First-principles data

1. YCoGe2 in Immm: r²SCAN states at the Fermi level 0.34 per eV per atom
2. hexagonal NbMnB in P-62m: r²SCAN states at the Fermi level 0.40 per eV per atom
3. rhombohedral In2BiTe in R-3m: r2SCAN+rVV10 states at the Fermi level 0.35 per eV per atom
4. cubic RuPtZnAl in F-43m: r²SCAN states at the Fermi level 0.27 per eV per atom
5. orthorhombic Ir4CuB3 in Pmmm: r²SCAN states at the Fermi level 0.31 per eV per atom
6. cubic SrB6 in Pm-3m: r²SCAN states at the Fermi level 0.009 per eV per atom
7. tetragonal Ti2Ni2Rh in P4/mbm: r²SCAN states at the Fermi level 0.96 per eV per atom
8. orthorhombic Ta2Cr2CoNi in Amm2: r²SCAN states at the Fermi level 0.96 per eV per atom
9. monoclinic Y4PTeSe2 in P2/m: r2SCAN+rVV10 states at the Fermi level 0.36 per eV per atom
10. Ta2PtGa3 in P63/mmc: r²SCAN states at the Fermi level 0.30 per eV per atom
11. hexagonal GeTaS2 in P6_3/mmc: r²SCAN states at the Fermi level 0.30 per eV per atom
12. Y2MgCo2 in Cmmm: r²SCAN states at the Fermi level 0.65 per eV per atom
13. monoclinic Tl3Cu2CrF9 in C2/m: r2SCAN+U states at the Fermi level 0.082 per eV per atom
14. orthorhombic Ca4PtGe3 in Pmm2: r²SCAN states at the Fermi level 0.54 per eV per atom
15. hexagonal NbRuGa in P-62m: r²SCAN states at the Fermi level 0.44 per eV per atom
16. tetragonal HfPt6In in P4/mmm: r²SCAN states at the Fermi level 0.51 per eV per atom